First-principles data

[r2SCAN] (101̄0)-oriented tantalum mononitride surface (P6₃/mmc): surface energy γ = 2.52 J m-2
[PBEsol] (010)-oriented ScTi₂Al₃ surface (Cmmm): surface energy γ = 1.47 J m-2
[r2SCAN] (111)-oriented Rh₂TaIn surface (I4/mmm): surface energy γ = 2.02 J m-2
[r2SCAN] (201̄)-oriented CoSi₃P₃ surface (Cm), NM calculation (remark: may be polar): surface energy γ = 1.39 J m-2
[r2SCAN] (011̄1)-oriented Ho₂ScHfRe₆Os₂ surface (P3m1): surface energy γ = 2.71 J m-2
[r2SCAN] (101̄7)-oriented Zr₃WRe₅ surface (R3̄m): surface energy γ = 3.05 J m-2
[r2SCAN] (001)-oriented Nb₃Hg surface (P4/nmm): surface energy γ = 0.72 J m-2
[r²SCAN+rVV10] (021)-oriented VO(NO₃)₃ surface (P2₁/c): surface energy γ = 0.15 J m-2